ZnF2(110) facet, reaction Zn* + 2 F* + H2O(g) → Zn vacancy + ZnF(OH)(g) + HF(g) at a top Zn atom (originally bonded to 5 F), lateral cell area of 1.65 nm²
functional: rev-vdW-DF2//r²SCAN+rVV10
remark: r2SCAN+rVV10 missed its lab check on which materials etch
overall ΔE per removed atom: 3.35 eV

amorphous InGaO_x (In/Ga = 3/1), O atom (bonded to 3 In and 1 Ga; 3.99 Å from the defect) at interstitial H (charge +1; as a hydroxyl; nearest metals Ga at 2.4 Å, In at 2.6 Å, In at 2.7 Å, In at 3.4 Å and In at 3.6 Å)
functional: DFT-r2SCAN
remark: not checked against measurements; a learned potential made the glass; without the cell's charged background, about 0.2 eV higher per unit of positive charge; with the core hole its sign may differ
initial-state O 1s core-level binding energy shift relative to the O average in the defect-free film: 0.76 eV
initial-state ΔBE(O 1s) vs. the same atom without the defect: 0.21 eV

H atom transfer from adsorbed CH3 to the Si-terminated Mo5Si3(110) surface, leaving CH2*
functional: rev-vdW-DF2
remark: this method missed its lab check; the barrier may be too low, as DFT didn't follow the whole path
activation energy from the adsorbed reactant: 0.89 eV

interstitial N near the interface of amorphous HfO2 on amorphous InGaZn4O7, 0.6 Å into the amorphous HfO2 from interface 2, bonded to 3 O at charge +5, bonded to 1 Hf + 1 In + 1 O + 1 Zn at charge -1
functional: DFT-r2SCAN
remark: one site in one model; one charge is only metastable; includes a wider rearrangement of the stack; the defect moves or rebonds away from this site; not converged with the cell's size; the same calculation in HSE06 missed its lab check
E(0/-1) − EV, with EV of amorphous InGaZn4O7: 1.48 eV

aqueous Si–N bond cleavage in Si(NH2)F2-N(SiH3)2 (Si3N4 cluster model) by H2O with the assistance of NH3, 3 additional explicit water molecules, 1 M etchant, associative mechanism
functional: ωB97M-V/C-PCM//B3LYP-D4
remark: this method missed its lab check
Gibbs energy change ΔG for forming the prereaction complex from the separated reactants at 25 °C: 37.0 kJ mol⁻¹
activation free energy from the separated reactants to the first transition state (Si–O bond formation) at 25 °C: 40.8 kJ mol⁻¹
Gibbs free energy of the first intermediate (adduct) relative to the separated reactants at 25 °C: 34.5 kJ mol⁻¹
second-intermediate free energy referenced to the free reactants (adduct, 25 °C): -12.6 kJ mol⁻¹
Gibbs free energy of TS3 (H transfer) relative to the separated reactants at 25 °C: -4.2 kJ mol⁻¹
Gibbs free energy of the third intermediate (adduct) relative to the separated reactants at 25 °C: -14.4 kJ mol⁻¹

cubic TaKO3 (Pm-3m), cubic perovskite structure, stretched along [110] with the remaining stresses relaxed to zero
functional: DFT-PBEsol
remark: past the first instability in r2SCAN
true tensile stress σ at ε = 1%: 2.82 GPa
true tensile stress σ at ε = 2.5%: 6.96 GPa
true tensile stress σ at ε = 5%: 13.6 GPa
true tensile stress σ at ε = 7.5%: 20.0 GPa
true tensile stress σ at ε = 10%: 26.1 GPa
true tensile stress σ at ε = 12.5%: 31.7 GPa

the gas-phase oxidative addition IrH(CO)3 + HI → IrH2I(CO)3
functional: PW6B95-D3(BJ)//ωB97X-D3(BJ)
remark: the same calculation in ωB97M-V missed its lab check on transition metals' reaction enthalpies; the path may end in a higher isomer of the product
298 K reaction enthalpy: -122.9 kJ mol⁻¹

amorphous HfO2 with 6.7 OH per nm², surface O atom (bonded to Hf, and to Hf of the adsorbate; level with the adsorbate-free surface's top heavy atom) beside the adsorbed product of the step O-Hf(C5H5)(NMe2)2* + H2O → O-Hf(C5H5)(NMe2)(OH)* + HNMe2 (earlier: HfCp(NMe2)3 binds at O-H and loses NMe2 as HNMe2), coverage 0.84 per nm²
functional: PBEsol ΔSCF on r²SCAN+rVV10 geometries
remark: its lab check passed, but had no case like this; one small patch, and a learned potential made the glass; the product may have lower forms
BE(O 1s) relative to E_vac of the surface prior to adsorption (single-line experimental calibration): 534.28 eV
O 1s BE shift from the substrate signal: -0.23 eV

near-surface Si out-diffusion in Cu(100), Si coverage 1.7 nm⁻², outward, lowest-energy site at 2.15–4.3 Å depth → lowest-energy surface site
functional: RPBE on rescaled rev-vdW-DF2 geometries
remark: not checked against measurements; metastable, as a structure with a displaced host atom lies over 1 eV lower; a whole plane shifted sideways, so it may depend on the slab's size; the saddle leads to a state with a displaced host atom; not the effective barrier, as the route passes a lower minimum that would trap the atom
saddle-point energy relative to the initial site, ZPE not included: 0.06 eV

CH3OH adsorbed on Rh(211) precovered with hexafluoroacetylacetonate at 1.7 per nm², 1.78 nm² cell, hfac: hexafluoroacetylacetonate
functional: RPBE//rev-vdW-DF2
remark: the same calculation in rev-vdW-DF2 missed its lab check on clean surfaces; the layer has a lower arrangement that the search missed; the search may have missed a lower arrangement of the layer; the clean surface's cell may differ in width
change in E_ads with respect to the pristine surface (positive = less strongly bound): -0.27 eV

rutile SnO2 (P42/mnm), Rh on Sn's site, charge 0, spin 1/2, about D2h symmetry, nucleus: Sn with 6 O at 2.06 to 2.07 Å, 5.87 Å from the atom with the most spin, mean of 4 alike
functional: PBEsol on HSE06 geometries
remark: the isotropic part lacks core polarization
isotropic ¹¹⁹Sn hyperfine coupling constant A_iso: 4.99 MHz
anisotropic ¹¹⁹Sn hyperfine coupling constant b (A∥ = a + 2b): -0.05 MHz

hexagonal TaN (P-6m2), cleavage fracture on a (10-10) plane decorated with S_N substitutional defects, WC-type, S at 2.95 atoms/nm² (1 per 4 primitive cells of the plane), neutral cell, cleavage between planes 1.70 Å apart, N outermost on one fracture face and Ta on the other
functional: r²SCAN+rVV10 on r²SCAN geometries
remark: not checked against measurements; r2SCAN probably overstates the clean faces' magnetism; the clean faces are a reconstruction, which may need heat to form
change in relaxed work of separation per S atom (bulk-to-surface segregation energy, negative if embrittling): -3.64 eV
relaxed (W_sep − W_sep,pure)/W_sep,pure: -34.9 %
relaxed work of separation W_sep (both surfaces combined): 3.21 J/m²

monoclinic ZrO2 (P21/c), Sn on Zr's site, net spin 0 μB at charge 0 and 1 μB at charge -1
functional: DD-r²SCAN
remark: one charge is never the lowest (negative U); from an extrapolated curve; such values missed their lab check
Franck–Condon shift dFC in charge state -1, from the geometry of charge state 0: 0.93 eV
S (q = -1, from the q = 0 geometry): 19

AlSb (F-43m), H on Sb's site, neutral, H relaxed off the site, like an interstitial beside a vacancy, 1e20 defects/cm³
functional: PBEsol (partly with r²SCAN force constants) + T-matrix and Boltzmann transport
remark: the same calculation in r2SCAN missed its lab check; rough, as an atom is too loosely held to be harmonic
avg. phonon-defect scattering rate (ΔM only, f = 0.5 THz): 0.075 ns⁻¹
avg. phonon-defect scattering rate (ΔM only, f = 1 THz): 1.2 ns⁻¹
avg. phonon-defect scattering rate (ΔM only, f = 1.5 THz): 8.9 ns⁻¹
avg. phonon-defect scattering rate (ΔM only, f = 2 THz): 34 ns⁻¹
avg. phonon-defect scattering rate (ΔM only, f = 3 THz): 160 ns⁻¹

cyclic surface species cyclo[C(CHCH3)CHCHCHCH] on the mixed cobalt/silicon-terminated CoSi2(110) face
functional: detailed balance with unit sticking on optB88-vdW//rev-vdW-DF2
remark: the same calculation in rev-vdW-DF2 missed its lab check on binding energies
log10 of the desorption rate constant in s⁻¹ at 200 °C: -2.3
log10 of the desorption rate constant in s⁻¹ at 300 °C: 1.6
log10 of the desorption rate constant in s⁻¹ at 400 °C: 4.3

diamond cubic Si, substitutional Bi neighboring substitutional Se (Bi_{Si}–Se_{Si}), charge 0, spin 1/2, about C3v symmetry, nucleus: Si with 4 Si at 2.35 to 2.36 Å, 3.85 Å from the atom with the most spin, mean of 3 alike
functional: DFT-HSE06
remark: probably depends on the cell's size; the isotropic part lacks core polarization
²⁹Si HFC Axx (principal value of smallest magnitude): -12.7 MHz
intermediate-magnitude principal value of the ²⁹Si hyperfine tensor: -12.8 MHz
²⁹Si principal hyperfine coupling constant of largest magnitude: -15.1 MHz

(0001)-oriented beta-Si3N4 with surface concentrations of 6.0 NH2/nm2 and 6.0 NH/nm2, reaction N-SiHCl2* + N → N-SiCl2* + NH (hydrogen abstraction by a radical; following N-H* + SiHCl3 → N-SiHCl2* + HCl; the grafted Si is bonded to one NH of the surface), periodic cell with a 1.50 nm² cross section
functional: rev-vdW-DF2//r²SCAN+rVV10
remark: not checked against measurements
overall reaction energy ΔE (isolated reactants → isolated products): 0.17 eV
pre-desorption reaction energy E_rxn (vs. separated reactants): -0.05 eV
gaseous product desorption energy: 0.22 eV

MFM capacitor at V = 0 (film: Pca21 Hf0.5Zr0.5O2 (001), both electrodes: W (110)), 8 cation planes thick, ordered alloy, bcc W strained to fit the film, abrupt single-domain model, polarization counted from cubic fluorite, with Sr in place of all the outermost cations and 1 O removed for each outermost cation at its top interface, polarized toward the top interface, planes counted from the interface that the polarization points away from
functional: r²SCAN+rVV10
remark: not checked against measurements; the film became distorted at an interface
local density of states at the Fermi energy in cation plane 7: 0.0045 per eV per cation
local density of states at the Fermi energy in cation plane 8: 0.045 per eV per cation

the reaction CH3NCH* → CH3N* + CH* on Al-terminated D023-ZrAl3(110)
functional: RPBE//rev-vdW-DF2
activation energy from the adsorbed reactant: 1.26 eV

amorphous Ga-Zn oxide (Ga:Zn = 1:1), Zn atom (bonded to 5 O at 1.92 to 2.36 Å), defect-free, quenched sample 4
functional: r²SCAN with semicore states
remark: such values missed their lab check; a learned potential made the glass
⁶⁷Zn quadrupolar coupling constant C_Q: 16.5 MHz

zinc-blende ZnS(110), with one H2S for each top Zn, a third of them split into SH and H, band of the antisymmetric S-H stretch of hydrogen-bonded SH2 bonded to Zn (one mode per cell) at the reacting site after the step S-H* + MoO2Cl2 → S-MoO2Cl* + HCl, 1.2 nm² cell
functional: DFT-PBEsol
remark: not checked against measurements; the product may have lower forms; rough, from few k-points
per-cell infrared absorption intensity summed over x and y in the surface plane: 2400 km/mol

Sc–O bond cleavage in ScCl2(H2O)-OSc(OH)2(H2O) (a cluster model of Sc2O3) by HF2⁻ in aqueous solution, pathway with the entering group first bound to the metal, at 1 M etchant with 3 more explicit waters
functional: ωB97M-V/SMD//B3LYP-D4
remark: this method missed its lab check; includes the metal's uptake of water; the metal may hold too few waters; forms with a further bridge, which can be much lower, were left out
relative electronic energy of intermediate 3 (bond intact, new non-water group bound to the metal) vs. separated reactants: -226.3 kJ mol⁻¹
electronic energy of TS4 (Sc–O bond cleavage) relative to the separated reactants: -206.4 kJ mol⁻¹
ΔEel(separated reactants → product complex): -225.0 kJ mol⁻¹

rock salt MgO, Cd substituting for Mg (Cd_{Mg}), charge +1, spin 1/2, about D2h symmetry, nucleus: Cd with 6 O at 2.14 to 2.22 Å, part of the defect, 2.14 Å from the atom with the most spin
functional: DD-PBE0 on HSE06 geometries
remark: the isotropic part lacks core polarization
¹¹¹Cd isotropic hyperfine coupling constant: 606 MHz
anisotropic ¹¹¹Cd hyperfine coupling constant b (A∥ = a + 2b): 62.3 MHz

cubic W (Im-3m), foreign Mn atom on the (110) crystal face, on unreconstructed stepped (5 4 -1) with 11.6 Å terraces and step edges parallel to [1-11], one Mn every 8.2 Å along the step direction
functional: r²SCAN+rVV10 on rescaled PBEsol geometries
remark: this method missed its lab check; a single point with large forces left, so relaxing it would change the energy; relaxed with another moment than this method's
step-edge binding energy Eb (most favourable terrace site to most favourable step site, positive for attraction to the step): 0.50 eV
change in step line energy upon Mn segregation from the terrace to the step edge: -61 meV/Å
log10 enrichment factor of the preferred step site over the preferred terrace site from dilute-limit Boltzmann statistics at 25 °C: 8.4
log10 enrichment factor of the preferred step site over the preferred terrace site from dilute-limit Boltzmann statistics at 200 °C: 5.3
log10 enrichment factor of the preferred step site over the preferred terrace site from dilute-limit Boltzmann statistics at 400 °C: 3.7